When the (101) facet of YLF (YLiF<sub>4</sub>) (t<sub>film</sub> = 9.3 Å) is calculated with HISS (remark: doubtful: the cell's symmetry or starting geometry may have kept it from a lower structure), the VBM depth below vacuum is 10.39 eV.
We ran DFT-HSE06 on a (110)-oriented film of Rh-Pt compound Rh<sub>4</sub>Pt<sub>5</sub> (~12 Å thick ({100} of the parent cubic lattice)) and found that its calculated E<sub>gap</sub> is 0.00 eV.